According to r²SCAN, Ti₂SiAs₃ (space group P-4m2) has a London magnetic penetration depth of the defect-free crystal of 67 nm, a r2SCAN superconducting coherence length in the clean limit, including any spin-orbit correction of 967 nm, a λ × mean-squared phonon energy from r2SCAN (SOC correction included, if any) of 229 meV² and a logarithmic average phonon frequency ω_log in r2SCAN, including any spin-orbit correction of 18.6 meV.
According to r²SCAN, ZrNb₅C₄ (space group C2/m) has a London magnetic penetration depth of the defect-free crystal of 79 nm, a r2SCAN superconducting coherence length in the clean limit, including any spin-orbit correction of 400 nm, a λ × mean-squared phonon energy from r2SCAN (SOC correction included, if any) of 596 meV² and a logarithmic average phonon frequency ω_log in r2SCAN, including any spin-orbit correction of 22.0 meV.